When MnSiP2 (I-42d) is calculated with r2SCAN+rVV10, the largest altermagnetic splitting is 0.27 eV, the mean altermagnetic splitting is 0.042 eV and the lead of the best altermagnetic order over the best other is 82.2 meV per magnetic atom.

When Mn(OH)Cl (Pmn21) is calculated with r2SCAN+U+rVV10, the largest altermagnetic splitting is 0.30 eV, the mean altermagnetic splitting is 0.061 eV and the lead of the best altermagnetic order over the best other is 12.5 meV per magnetic atom.

When MoBr3 (P63/mcm) is calculated with r2SCAN+rVV10, the largest altermagnetic splitting is 0.07 eV and the lead of the best altermagnetic order over the best other is 0.0 meV per magnetic atom.

We ran r2SCAN+U+rVV10 on KMnCl3 (Pnma) and found that its largest altermagnetic splitting is 0.04 eV, its mean altermagnetic splitting is 0.006 eV and its lead of the best altermagnetic order over the best other is 5.0 meV per magnetic atom.

We ran r2SCAN+U on perovskite CrTmO₃ and found that its largest altermagnetic splitting is 0.13 eV, its mean altermagnetic splitting is 0.022 eV and its lead of the best altermagnetic order over the best other is 1.7 meV per magnetic atom.

When VCrBr₄ (C2/c) is calculated with r2SCAN+U, the largest altermagnetic splitting is 0.16 eV, the mean altermagnetic splitting is 0.032 eV and the lead of the best altermagnetic order over the best other is 6.6 meV per magnetic atom.

We ran r2SCAN+U on cotunnite-type MnF₂ (Pnma) and found that its largest altermagnetic splitting is 0.05 eV, its mean altermagnetic splitting is 0.007 eV and its lead of the best altermagnetic order over the best other is 1.2 meV per magnetic atom.

When TcTiO₄ (I4₁md) is calculated with r2SCAN+U, the largest altermagnetic splitting is 0.62 eV and the mean altermagnetic splitting is 0.128 eV.

When Ni₂MgO₄ (Imma) is calculated with DFT (r2SCAN), the largest altermagnetic splitting is 0.28 eV, the mean altermagnetic splitting is 0.063 eV and the lead of the best altermagnetic order over the best other is 44.4 meV per magnetic atom.

We ran r2SCAN+rVV10 on Mn₂KAsS (I4mm) and found that its largest altermagnetic splitting is 0.82 eV, its mean altermagnetic splitting is 0.358 eV and its lead of the best altermagnetic order over the best other is 3.6 meV per magnetic atom.

We ran r2SCAN+U on FeHF₄ (Cc) and found that its largest altermagnetic splitting is 0.35 eV, its mean altermagnetic splitting is 0.036 eV and its lead of the best altermagnetic order over the best other is 19.2 meV per magnetic atom.

When NiLiO₂ (I4₁/amd) is calculated with r2SCAN+U+rVV10, the largest altermagnetic splitting is 0.20 eV, the mean altermagnetic splitting is 0.038 eV and the lead of the best altermagnetic order over the best other is 5.1 meV per magnetic atom.